Calculated properties

Q: What does DFT (PBEsol) give for Mg3 Rh1 Sc4 in P4/mmm, tetragonal?
A: The Debye temperature ΘD from the average sound velocity is 303.0 K.